reaction Rh(Me-amd)(CO)2(g) + 3 O2(g) → Rh(s) + 4 CO2(g) + 2 HCN(g) + 7/2 H2(g), Me-amd: N,N'-dimethylacetamidinate / optB88-vdW//rev-vdW-DF2 (remark: this method missed its lab check, putting depositions too far uphill) / reaction energy without zero-point or thermal corrections -9.48 eV / ΔrG at 200 °C, pi = 1 bar for every gas -13.41 eV / ΔrG at 300 °C, pi = 1 bar for every gas -14.07 eV / ΔrG at 400 °C, pi = 1 bar for every gas -14.74 eV
reaction Ni(CO)4(gas) + 2/3 Si3H8(gas) ⟶ NiSi2(solid) + 4 CO(gas) + 8/3 H2(gas) / RPBE//rev-vdW-DF2 (remark: this method missed its lab check, putting depositions too far uphill) / reaction energy without zero-point or thermal corrections 1.56 eV / ΔrG at 200 °C, pi = 1 bar for every gas -1.56 eV / ΔrG at 300 °C, pi = 1 bar for every gas -2.15 eV / ΔrG at 400 °C, pi = 1 bar for every gas -2.73 eV
the reaction Ru(CH3)Cp(CO)2(g) + 14 O3(g) → Ru(s) + 8 CO2(g) + 4 H2(g) + 14 O2(g) / r2SCAN+rVV10//rev-vdW-DF2 (remark: this method missed its lab check, putting depositions too far uphill) / reaction energy without zero-point or thermal corrections -53.25 eV / ΔrG at 200 °C, pi = 1 bar for every gas -60.58 eV / ΔrG at 300 °C, pi = 1 bar for every gas -62.02 eV / ΔrG at 400 °C, pi = 1 bar for every gas -63.44 eV
the reaction 3 AlH3(N(CH3)3)(g) + 2 MoOF4(g) → Mo(s) + MoO2F2(g) + 3 AlHF2(g) + 3 N(CH3)3(g) + 3 H2(g) / optB88-vdW//rev-vdW-DF2 (remark: this method missed its lab check, putting depositions too far uphill) / reaction energy without zero-point or thermal corrections -4.28 eV / ΔrG at 200 °C, pi = 1 bar for every gas -7.92 eV / ΔrG at 300 °C, pi = 1 bar for every gas -8.61 eV / ΔrG at 400 °C, pi = 1 bar for every gas -9.31 eV
reaction Ti(CH3CH(CH3)O)4(g) + 6 Al(CH3)2Cl(g) → Al3Ti(s) + 3 Al(CH3)Cl2(g) + 4 CH3CHCH2(g) + 4 CO(g) + 8 H2(g) + 5 CH3(g) / optB88-vdW//rev-vdW-DF2 (remark: this method missed its lab check, putting depositions too far uphill) / reaction energy without zero-point or thermal corrections 23.47 eV / ΔrG at 200 °C, pi = 1 bar for every gas 10.40 eV / ΔrG at 300 °C, pi = 1 bar for every gas 8.18 eV / ΔrG at 400 °C, pi = 1 bar for every gas 5.96 eV
the reaction Ta(N(CH3)2)5(g) + 2 SiH4(g) → TaSi2(s) + 5 CH3NCH2(g) + 13/2 H2(g) / r2SCAN+rVV10//rev-vdW-DF2 (remark: this method missed its lab check, putting depositions too far uphill) / reaction energy without zero-point or thermal corrections 6.00 eV / ΔrG at 200 °C, pi = 1 bar for every gas -0.68 eV / ΔrG at 300 °C, pi = 1 bar for every gas -1.86 eV / ΔrG at 400 °C, pi = 1 bar for every gas -3.06 eV
the reaction Ir(acac)3(g) + 9/8 AlH3(N(CH3)3)(g) → Ir(s) + 9/8 AlH2(acac)(g) + 15/4 CH3CHO(g) + 33/16 C2H4(g) + 9/8 HCN(g), acac: acetylacetonate / RPBE//rev-vdW-DF2 (remark: this method missed its lab check, putting depositions too far uphill) / reaction energy without zero-point or thermal corrections 0.56 eV / ΔrG at 200 °C, pi = 1 bar for every gas -4.98 eV / ΔrG at 300 °C, pi = 1 bar for every gas -6.02 eV / ΔrG at 400 °C, pi = 1 bar for every gas -7.06 eV
reaction MoH2Cp2(g) + 2 SiH4(g) → MoSi2(s) + 2 CpH(g) + 4 H2(g) / RPBE//rev-vdW-DF2 (remark: this method missed its lab check, putting depositions too far uphill) / reaction energy without zero-point or thermal corrections -1.52 eV / ΔrG at 200 °C, pi = 1 bar for every gas -3.30 eV / ΔrG at 300 °C, pi = 1 bar for every gas -3.67 eV / ΔrG at 400 °C, pi = 1 bar for every gas -4.03 eV
reaction Co(CH2CHCH2)(CO)3(g) + 2/3 Si3H8(g) → CoSi2(s) + CH3CHCH2(g) + 3 CO(g) + 13/6 H2(g) / optB88-vdW//rev-vdW-DF2 (remark: this method missed its lab check, putting depositions too far uphill) / reaction energy without zero-point or thermal corrections 0.36 eV / ΔrG at 200 °C, pi = 1 bar for every gas -2.49 eV / ΔrG at 300 °C, pi = 1 bar for every gas -3.04 eV / ΔrG at 400 °C, pi = 1 bar for every gas -3.59 eV